crystal, symmetry, system, theory, remark, result
Ti2TaAl9, P-1, -, r2SCAN-L, -, "near-Fermi-level density of states (DOS, window half-width ≈ 0.4 eV) 0.350 states/eV per atom"
InZnAg5, P4/mmm, "Sn_In center, substituted fraction x = 1/4", SevenNet-l3i5 (machine-learned potential), -, energy of substitution 0.13 eV
Hf5S2Se6Te2, P3m1, "As_Te center (site 1 of 2), substituted fraction x = 1/6", DFT (r2SCAN), doubtful: it includes the strain energy of another functional's geometry, energy of substitution 1.06 eV
(110) PtMo2Ti3 surface, P4/mmm, 6.7-Å-thick slab, hybrid DFT (HSE06), -, electron work function 4.41 eV
BiSnAu3Sb, Cmcm, -, hybrid DFT (HSE06), -, "near-Fermi-level density of states (DOS, window half-width ≈ 0.4 eV) 0.347 states/eV per atom"
HgSb2Se2Cl2, C2/m, -, DFT (r2SCAN), -, G_H 6.48 GPa; VRH Young's modulus 17.01 GPa; ν_VRH 0.312; aggregate compressional wave velocity V_P 2.091 km/s; transverse acoustic velocity v_T in polycrystalline form 1.092 km/s; elastic-constant Debye temperature T_D 117.9 K
PtLa2As, Cmcm, -, WC, -, calculated E_g 0.00 eV
CdZn6O7, C2, -, MS-PBEl, doubtful: it includes the strain energy of another functional's geometry, heat of formation -1.24 eV atom⁻¹
Au7Pd2, P-31m, -, TM, -, "near-Fermi-level density of states (DOS, window half-width ≈ 0.4 eV) 0.366 states/eV per atom"
YbBi2O4I, P4/mmm, "neutral I-on-Yb antisite, 32-atom cell", DFT (r2SCAN), doubtful, "near-Fermi-level density of states (DOS, window half-width ≈ 0.4 eV) 1.454 states/eV per atom"
(100) Rh3FeSc4 surface, I4/mmm, 4.5-Å-thick slab, PET-OMat-S (machine-learned potential), -, surface energy σ 1.47 J/m^2
MgCN2, R-3m, "Mn_Mg center, substituted fraction x = 1/8", DFT (r2SCAN), -, energy of substitution 1.79 eV
(11-20) CrLiSe2 surface, R-3m, 11.0-Å-thick slab, r2SCAN+rVV10, -, surface energy σ 1.02 J/m^2
Ba2Pd3AuSn4, P-4m2, "neutral Au-on-Pd antisite (4-fold site), 30-atom cell, from the pure elements", MACE-MPA-0 (machine-learned potential), -, formation energy E_f 0.16 eV
Zn3Ta, P4/mmm, "Mn_Ta center, substituted fraction x = 1/8", MACE-MPA-0 (machine-learned potential), -, energy of substitution 0.27 eV
(100) AlRu3Sc2 surface, Cmmm, 8.7-Å-thick slab, hybrid DFT (HSE06), -, calculated E_g 0.00 eV